Computed values

HSE06+D3 run on monoclinic In2AlAsSe3 in Cm, No. 8 finished: ΔEf = -0.62 eV per atom
optB86b-vdW run on W3Te2 in I4/mmm finished: ΔEf = 0.30 eV per atom
r2SCAN+rVV10 run on orthorhombic Hf3Ni4Ge2As2 in Immm, No. 71, nonmagnetic calculation finished: ΔEf = -0.73 eV per atom
r2SCANh run on rock-salt LuBi in Fm-3m finished: ΔEf = -0.98 eV per atom